formula, system, method, remark, adsorption energy (negative if bound) [eV]
SiH3(NMe2) adsorbed on α-cristobalite SiO2(101) with 4.9 single silanols per nm², "coverage 0.61 per nm², intact", RPA@PBEsol//r2SCAN+rVV10, not checked against measurements, -0.59